Ag₂SnSbS₄ in P2/m, No. 10 by DFT (r2SCAN) -> calculated energy gap 0.00 eV
HfZr₃O₈ in C2/m, No. 12 by DFT (PBEsol) -> calculated energy gap 3.61 eV
CrS in P63/mmc, -1.2% biaxial strain in the (0001) plane by DFT (r2SCAN) -> calculated energy gap 0.00 eV
Fe₉Co₂Pt in P4/mmm, No. 123 by hybrid DFT (HSE06) -> calculated energy gap 0.00 eV